Formula; Space group; Case; Functional; Density of electronic states g(E) within roughly 0.4 eV on either side of the Fermi level [states/eV per atom]; Spin polarisation of the electronic states near the Fermi level [%]; net μ_spin per cell [Bohr magnetons]; Largest local magnetic moment (spin contribution) [Bohr magnetons]
Mo3Co2PtAl2; Pm; neutral Al-on-Mo antisite (site 3 of 3), 32-atom cell; PBEsol; 0.955; -0.17; 0.247; 0.098